DFT results

Task: estimate the HSE06 hybrid DFT result for a (110) slab of orthorhombic CaNiGa2 [Cmcm] (7.4 Å thick).
Answer: work function Φ 3.97 eV

Task: estimate the SCAN+rVV10 result for a (110) slab of tetragonal WIr2Al [P4/mmm] (8.0 Å thick).
Answer: work function Φ 5.08 eV

Task: estimate the r2SCAN meta-GGA result for a two-dimensional structure of monoclinic Hf2VTe6 [C2/m] (2 ML).
Answer: work function Φ 5.31 eV

Task: estimate the HSE06 hybrid DFT result for the (11-20) surface of Sc2Zr3Zn2 [R3m] (9.5 Å film).
Answer: work function Φ 3.70 eV

Task: estimate the vdW-DF-cx result for a (110) slab of monoclinic Y4CTe2 [C2/m] (10.9 Å thick).
Answer: work function Φ 2.15 eV

Q: What does DFT (PBEsol) give for a (100) slab of orthorhombic HfCoSi2 [Cmcm] (9.3 Å thick)?
A: The work function Φ is 4.57 eV.

Task: estimate the HSE06 hybrid DFT result for a film with its surfaces parallel to the (101) planes of CuInSn (around 11 Å thick, {111} surface in the parent cubic setting, substitutional Bi on the outermost In sites).
Answer: work function Φ 4.17 eV

Task: estimate the DFT (PBEsol) result for a (11-20) slab of trigonal BaZrNb2O8 [P-3m1] (8.8 Å thick).
Answer: work function Φ 5.24 eV

Task: estimate the r²SCAN+SOC result for the (010) surface of NbWPd2Si2 [P21/m] (7.4 Å film).
Answer: work function Φ 4.55 eV

Q: What does DFT (PBEsol) give for a (010) slab of orthorhombic CuFe2S3 [Pnma] (4.8 Å thick)?
A: The work function Φ is 5.05 eV.

Task: estimate the HSE06 hybrid DFT result for a (10-10) slab of hexagonal MgZr6Bi2 [P-62m] (13.5 Å thick).
Answer: work function Φ 3.40 eV

Task: estimate the r²SCAN+rVV10 result for a (11-20) slab of trigonal HfV3In2C2 [P3m1] (7.6 Å thick).
Answer: work function Φ 3.74 eV